Compound, Symmetry, Theory, Remark, Formation enthalpy [eV/atom]
KAg2Cl3, Immm, SCAN, doubtful: it includes the strain energy of another functional's geometry, -1.14
AlISe, C2/m, vdW-DF3-opt1, -, -0.93
AlCaZn, P-62m, r²SCAN+SOC, -, -0.30
Ba₂Bi₂O₂STe₂, C2/m, TPSS, doubtful: it includes the strain energy of another functional's geometry, -1.52
CdNSY, R-3m, HSE06+D3(BJ), -, -0.90
Au₂GaInO₄, Pnnm, LDA, -, -1.34
Nb₆Se₄TaV, I4mm, r²SCAN+rVV10, doubtful: it includes the strain energy of another functional's geometry, -0.60
CoIn₂Zr₆, P-62m, OFR2, doubtful: it includes the strain energy of another functional's geometry, -0.30
MoN₆Ti₄Zr, P3m1, optPBE-vdW, -, -1.58
AlKSeTe, I2₁2₁2₁, r²SCAN, -, -1.10
Tl3OCl, C2/m, r²SCAN, doubtful: it includes the strain energy of another functional's geometry, -0.80
AlGaInP₃, P3m1, PET-OMAD-S (machine-learned potential), -, -0.36
Cd₂MgO₄Zn, Imma, HSE06, -, -1.52
Cl₆Cs₂HgPb, Fm-3m, PET-MAD-S 1.6 (machine-learned potential), -, -1.62
Al₄As₂PSb, P-42m, SCAN, doubtful: it includes the strain energy of another functional's geometry, -0.51
SbSr, P6₃/mmc, PET-MAD-S 1.6 (machine-learned potential), -, -1.15